When 24R-SiC is calculated with GGA-PBEsol, the a-axis length is 3.079 Å and the length of lattice vector c is 60.41 Å. In the lab, SiC (R3m) shows a = 3.08, c = 52.89 Å (21R).
We ran r²SCAN on Nb3AsP2 in C2, #5 and found that its a-axis length is 4.778 Å, its lattice parameter b is 11.58 Å and its length of lattice vector c is 7.534 Å.
When Si substituting for Ge in Ta6SnGe in Pm-3 (1 in 4) is calculated with GGA-PBEsol, the a-axis length is 5.189 Å, the avg. dopant–NN distance (12 neighbors) is 2.862 Å and the relative change in mean atomic volume is -0.290 %.
We ran GGA-PBE on Sc6InN7 in Immm, #71 and found that its a-axis length is 3.220 Å, its lattice parameter b is 4.547 Å and its length of lattice vector c is 22.48 Å.
When Cs2RbTaO8 in I-42m, #121 is calculated with DFT-LDA, the a-axis length is 7.205 Å and the length of lattice vector c is 7.696 Å.
When K2PtSi2 in P-3m1 is calculated with r²SCAN, the a-axis length is 5.702 Å, the length of lattice vector c is 6.607 Å, the ρ is 2.941 g/cm^3, the mean distance to the closest neighbouring atom is 2.647 Å and the shortest interatomic distance is 2.093 Å.
When NbP in I4_1md, #109 is calculated with r²SCAN, the a-axis length is 3.341 Å and the length of lattice vector c is 11.44 Å. In the lab, it shows a = 3.334, c = 11.378 Å (β, NbAs type).
When a substitutional Ga impurity at the Si site in GeSiO4 in C2, #5 (1-in-6 replacement) is calculated with GGA-PBEsol, the a-axis length is 8.999 Å, the lattice parameter b is 5.074 Å, the length of lattice vector c is 8.467 Å, the avg. dopant–NN distance (4 neighbors) is 1.818 Å and the relative change in mean atomic volume is 2.130 %.